crystal & case & functional & remark & log10 of the net rate per site in s⁻¹, ignoring competing reactions (150 °C) & log10 of the net rate per site in s⁻¹, ignoring competing reactions (250 °C) & log10 of the net rate per site in s⁻¹, ignoring competing reactions (350 °C) \\
\hline
a-SiO$_2$ with an OH site density of 4.1 sites/nm² & reaction [C2H3O2]* + Mo(C6H6)2 → [C2H3O2]Mo(C6H6)* + C6H6 at a full inhibitor layer of acetic acid (bound by AcOH + OH* → C2H3O2* + H2O; 3.4 per nm²), less one molecule per cell,, 1.45 nm² cell, gas at 10 Pa & transition-state theory on optB88-vdW//r2SCAN+rVV10 & not checked against measurements; a structure isn't fully relaxed; from a constrained structure, not a true saddle; one patch of a glass that a learned potential made; the slab has a lower form; with estimated vibrations & -10.3 & -8.4 & -7.1 \\